Calculated properties

Formula, Space group, Functional, Remark, Result, experiment
Rb₂GaCl₇, P2₁/m, "HSE06, of the electrons alone, at long wavelengths", -, birefringence 0.246; n 1.565, -
Ti₂Rh₆B, Fm3̄m, GGA-PBEsol, -, resistivity ρ at 300 K 16.0 μΩ cm, -
Cd2SbI, Pna21, r2SCAN+rVV10, -, DOS effective mass of electrons m_de 0.12 m_0; electron effective mass in the lightest direction 0.11 m_0; m*_e along the heaviest axis 0.13 m_0; energy separation to the next conduction band at the CBM 0.77 eV; hole density-of-states effective mass 1.99 m_0; lowest hole effective mass in any crystal direction 0.48 m_0, -
CsGeTaS₅, P1, r2SCAN+rVV10, -, volume per atom 25.9 Å3/atom, -
MgSi2O5, P2/c, r²SCAN, -, electronic dielectric constant 2.22; lowest Γ-point optical vibrational wavenumber 7 1/cm; highest phonon frequency at Γ with the non-analytical term correction 1280 1/cm, -
Li₂CuB, P3̄m1, GGA-PBE, -, theoretical density 2.87 g/cm^3; ΔE vs. competing phases 99 meV per atom; atomization energy per atom 3.25 eV atom⁻¹; density of states at the Fermi level 0.26 per eV per atom, -
ZrSeS₂, Pm, r2SCAN+rVV10, or more, hole effective mass in the heaviest direction 50 m_0, -
CsIF₆, R3̄, r2SCAN+rVV10, -, volume per atom 17.9 Å3/atom, -
TaRh₂B₂, P3₁, r²SCAN, -, root-mean-square Fermi speed ⟨v_F²⟩^(1/2) 1.74 10⁵ m/s, -
MgNb2O6, R3, r2SCAN+rVV10, -, theoretical density 4.67 g/cm^3; atomization energy per atom 6.56 eV atom⁻¹, "MgNb2O6 (magnocolumbite, Pbcn): density = 4.99 g/cm³"
Rb₃H₂(OH), P2/m, the Bethe-Salpeter equation (on r2SCAN's bands), -, Bethe-Salpeter binding energy E_b of the first singlet exciton 1.126 eV; energy separation from S_1 to the first bright excitonic state 0.000 meV; E(first non-dark singlet) − E(S_1) 0.000 meV; total oscillator strength of the first bright excitonic transition 1.37 per nm³; first bright exciton's oscillator strength in its most strongly absorbed polarisation 4.1 per nm³; energy of the lowest singlet exciton relative to the lowest triplet 491.8 meV, -
Li₅I₂Br₃, I4/mmm, r2SCAN+D4, -, heat of formation -1.58 eV atom⁻¹, -